magnesium zirconate (No. 148) was studied in DFT-r2SCAN, where its density equals 4.69 g cm⁻³, its ΔE vs. competing phases equals 73 meV/atom and its cohesive energy equals 6.54 eV/atom.
Within an optimally tuned hybrid with spin-orbit coupling, AlSiTe (No. 166) is found to have a calculated E_gap of 1.76 eV.
Within DFT-r2SCAN, CaTiAs₂ (No. 166) is found to have a density of 4.67 g cm⁻³, a ΔE vs. competing phases of -10 meV/atom, a cohesive energy of 4.31 eV/atom and a total density of states (TDOS) at E_F of 0.20 per eV per atom.
Within DFT-r2SCAN, YZn12 (I4/mmm) is found to have an enthalpy of formation of -0.22 eV/atom.
Within DFT-HSE06, β-silver orthovanadate is found to have a calculated minimum direct band gap of 2.35 eV.
Within DFT-r2SCAN, the (010) Ca₁₆Ge₁₅SiO₄₈ surface (No. 2) is found to have a surface energy γ of 1.33 J/m2.
MoSi2-type FeAl2 (I4/mmm) was studied in DFT-r2SCAN, where its mean formation energy of a set of vacancies equals 1.87 eV.
the (10-10) Sc₄SnN₃ surface (No. 194) was studied in DFT-r2SCAN, where its surface energy γ equals 1.45 J/m2.